First-principles data

| formula | system | theory | remark | formation energy with EF at the electrode Fermi level, relative to F2 molecules [eV] |
|---|---|---|---|---|
| interstitial F in a TiN(001)/m-HfO2(010)/TiN(001) stack with an excess of 3.7 O per nm² | distance to the outermost electrode plane 2.6 Å, interface 1, sheet density 9.4×10¹³ cm⁻² | HSE06 | one site in one model; includes a wider rearrangement of the stack; not checked against measurements | -3.24 |